formula & theory & remark & log₁₀ of the forward rate constant kf (s⁻¹) at 200 °C & log₁₀ of the forward rate constant kf (s⁻¹) at 300 °C & log₁₀ of the forward rate constant kf (s⁻¹) at 400 °C \\
\hline
Si3H8* → SiH3SiH2* + SiH3* on the Si-terminated ZrSi2(021) surface (c < a < b) & harmonic transition-state theory on rev-vdW-DF2 & this method missed its lab check on barriers; a pose with a barely broken bond is lower; the saddle is mainly another motion than the bond's breaking & 11.3 & 11.4 & 11.5 \\